DFT results

HSE06 run on CuTe2Cl, sheet finished: theoretical band gap = 1.8 eV